Task: estimate the rSCAN result for RbBrCl2 (R-3m) (+1% biaxial strain in the (0001) plane).
Answer: calculated lowest direct bandgap 2.999 eV

Task: estimate the HISS result for C10H8N2S2 (P21/c) (at 1 GPa).
Answer: calculated lowest direct bandgap 4.205 eV and hole conductivity effective mass (directional harmonic mean) 1.099 m0

Q: What does HSE06@PBE give for ordered CdSe0.75Te0.25 (Cm) (-1.2% biaxial strain in the (100) plane)?
A: The calculated lowest direct bandgap is 1.066 eV.

Q: What does HSE06 give for PbMg7S6Se2 (P3m1)?
A: The calculated lowest direct bandgap is 2.537 eV.

Task: estimate the LDA result for Zr4Se2TeS5 (Cm) (remark: doubtful: the gap is so narrow that the bands may be crossed or inverted).
Answer: calculated lowest direct bandgap 0.172 eV

Q: What does HSE06 give for Sn2Pb3Se2Te3 (Imm2)?
A: The calculated lowest direct bandgap is 0.289 eV.

Task: estimate the DD-r2SCANH result for SeO2 (Fm-3m).
Answer: calculated lowest direct bandgap 1.974 eV

Task: estimate the optB88-vdW result for C2P2O6S2 (C2/c) (at 6 GPa).
Answer: calculated lowest direct bandgap 1.904 eV

Q: What does HSE06 give for MgPbSnSe3 (P3m1)?
A: The calculated lowest direct bandgap is 0.684 eV.

Q: What does HSE06+D3(BJ) give for C9H4Cl3IO (P-1) (at 1.5 GPa)?
A: The calculated lowest direct bandgap is 4.331 eV and the hole conductivity effective mass (directional harmonic mean) is 2.181 m0.

Task: estimate the PBEsol result for Na2BaBe2F8 (R-3m) (on the lattice of Na2SrBe2F8).
Answer: calculated lowest direct bandgap 7.067 eV

Q: What does HSE06+D3 give for CdSn3O4 (I4mm) (at 2 GPa)?
A: The calculated lowest direct bandgap is 1.705 eV.

Task: estimate the r2SCANh result for cyclododecasulfur (sulfur) (-3% biaxial strain in the (001) plane).
Answer: calculated lowest direct bandgap 3.098 eV

Q: What does r2SCAN+rVV10 give for CS2 (P42/mnm)?
A: The calculated lowest direct bandgap is 3.107 eV.

Q: What does HSE06 give for ordered Mg0.25Zn0.75Se (P-4m2)?
A: The calculated lowest direct bandgap is 2.599 eV and the hole conductivity effective mass (directional harmonic mean) is 0.351 m0.

Q: What does HSE06@PBE give for Zn2CdSe3 (Cmc21) (on the lattice of Zn2CdS3)?
A: The calculated lowest direct bandgap is 2.564 eV.